## Al<sub>2</sub>Ga<sub>3</sub>P<sub>2</sub>Sb<sub>3</sub> (010) surface (space group Cm), 8.3 Å slab
PBEsol+D3(BJ) results
computed energy gap: 0.86 eV